DFT results

Pd-Au-Cu-Sn compound PdAuCuSn2, (11-20)-oriented film, ca. 9 Å thick, in the ordered crystal's own setting, outermost Sn sites occupied by Sb
functional: HSE
theoretical VBM–CBM gap: 0.00 eV

SrYAu2Zn2 (C2/m)
functional: GGA-PBEsol
theoretical VBM–CBM gap: 0.00 eV

Cr-Zn compound CrZn4, (110)-oriented film, parent-cubic {210} orientation, with a thickness of about 13 Å
functional: r²SCAN
theoretical VBM–CBM gap: 0.00 eV

SnAg6SO8 (I41/amd)
functional: r²SCAN
theoretical VBM–CBM gap: 0.00 eV

tantalum titanium silicide (TaTi2Si3) (P2/m), (100) surface, t_film = 11.2 Å
functional: HSE
theoretical VBM–CBM gap: 0.00 eV

Au5In2 (C2/c), (100) surface, 13.1 Å film
functional: HISS
theoretical VBM–CBM gap: 0.00 eV

zirconium monogermanide (ZrGe) (Cmcm), (010) surface, t_film = 5.0 Å
functional: HSE
theoretical VBM–CBM gap: 0.00 eV
observed: bulk ZrGe (Pnma): band gap 0 eV (metallic, no gap)

ScPoBr (Pmmn)
functional: HSE06+D3
theoretical VBM–CBM gap: 0.81 eV

Y3As2Bi (P-3m1)
functional: GGA-PBEsol
theoretical VBM–CBM gap: 0.00 eV

Pt-Au compound Pt7Au2 (P-31m)
functional: vdW-DF-C09
theoretical VBM–CBM gap: 0.00 eV

Al2Li2SeS3 (C2)
functional: PBEsol0
theoretical VBM–CBM gap: 4.93 eV

Ca-Y-Au-Sn compound CaYAuSn (F-43m), (110) surface, t_film = 10.3 Å
functional: optB88-vdW
theoretical VBM–CBM gap: 0.00 eV

Pd-Ni compound Pd3Ni7 (C2/m), (100) surface, t_film = 12.7 Å
functional: HSE
theoretical VBM–CBM gap: 0.00 eV

nickel silicide (Ni4Si) (I4/m), (110) surface, t_film = 3.8 Å
functional: HSEsol
theoretical VBM–CBM gap: 0.00 eV

Sc-Zr-Al compound ScZrAl (I4mm), (110) surface, t_film = 11.1 Å
functional: HSE
theoretical VBM–CBM gap: 0.00 eV

brookite titanium dioxide (010) surface (Pbca), t_film = 13.8 Å
functional: HSE
theoretical VBM–CBM gap: 3.82 eV
observed: bulk TiO2 (brookite, Pbca): band gap 3.0 eV

scandium hafnium nitride (Sc2Hf3N4) (P-3m1)
functional: HSE12s
theoretical VBM–CBM gap: 0.00 eV

barium stannate (BaSnO3) (R-3), (11-20) surface, t_film = 11.4 Å
functional: HSE12
theoretical VBM–CBM gap: 4.61 eV
observed: bulk BaSnO3 (cubic perovskite, Pm-3m): band gap 3.0 eV (indirect, approximate)

Au2GeSb (R-3m), (11-20) surface, 4.0 Å film
functional: HISS
theoretical VBM–CBM gap: 0.00 eV

strontium hexafluorogermanate (SrGeF6) (Immm)
functional: HSE03
theoretical VBM–CBM gap: 8.35 eV

tantalum cobalt germanide (TaCoGe) (Pnma)
functional: OFR2
theoretical VBM–CBM gap: 0.00 eV

zirconium tungsten nitride (Zr3W3N4) (C2), (100) surface, t_film = 3.9 Å
functional: HSE
theoretical VBM–CBM gap: 0.00 eV

Pt4ZrS5Se5 (Cm), nanosheet, thickness 1 layer
functional: r2SCAN+D3(BJ)-ATM
theoretical VBM–CBM gap: 1.12 eV

yttrium zirconium phosphide (YZrP2) (R-3m), (11-20) surface, t_film = 13.3 Å
functional: SOGGA
theoretical VBM–CBM gap: 0.00 eV